First-principles data

With PBEsol, we obtain for a (001) thin film of AgAuIn (ca. 9 Å thick, outermost gold exchanged for tin) (remark: doubtful) an electron work function of 4.03 eV.
With PBEsol, we obtain for a (110) thin film of NbRu3Ti2 (t_film ≈ 9 Å, surface ∥ parent {110}_cubic, outermost Ru → Al) an electron work function of 4.49 eV.
With HSE06, we obtain for the (10-10) BP2Ru3Sc3 surface (P-62m, no. 189) (5.6 Å thick film) an electron work function of 3.51 eV.
With r2SCAN+SOC, we obtain for the (100) Pd3Pt surface (I4/mmm, no. 139) (7.8 Å thick film) an electron work function of 5.22 eV.
With r2SCAN, we obtain for the (100) Cu2GaLa2 surface (Immm, no. 71) (4.3 Å thick film) an electron work function of 2.83 eV.
With LDA, we obtain for the (110) AgCu7 surface (P4/mmm, no. 123) (7.4 Å thick film) an electron work function of 4.67 eV.
With HSE06, we obtain for the (11-20) GeNbRu surface (P-6m2, no. 187) (10.6 Å thick film) an electron work function of 4.44 eV.
Calculations on the (10-10) Sc3Si2Zn4 surface (P-62m, no. 189) (11.1 Å thick film) with r2SCAN yield an electron work function of 3.37 eV.
Calculations on the (010) surface of WMo2Ge6 (Immm) (4.1 Å film) with r2SCAN yield an electron work function of 4.60 eV.
Calculations on the (11-20) surface of Sr2CaAg3 (P-3m1) (8.0 Å film) with r2SCAN yield an electron work function of 2.64 eV.
With r2SCAN+rVV10, we obtain for the (100) CaGe2NiRu surface (I-4m2, no. 119) (6.0 Å thick film) an electron work function of 4.25 eV.
With r2SCAN, we obtain for the (100) surface of CrRu3 (Imm2) (5.3 Å film) (remark: doubtful: a missing or small moment may come from starting with too little spin, or none) an electron work function of 4.52 eV.
Calculations on the (100) Co4Ni3 surface (Immm, no. 71) (3.6 Å thick film) with r2SCAN yield an electron work function of 4.23 eV.
Calculations on the (101) Ge4Ni surface (P4/nbm, no. 125) (3.8 Å thick film) with PBEsol yield an electron work function of 4.76 eV.
Calculations on the (10-10) surface of Hg2NbF6 (P-31m) (17.3 Å film) with r2SCAN (remark: doubtful) yield an electron work function of 6.43 eV.
Calculations on the (001) Co4MgSn6 surface (I-42m, no. 121) (4.7 Å thick film) with PBEsol yield an electron work function of 4.66 eV.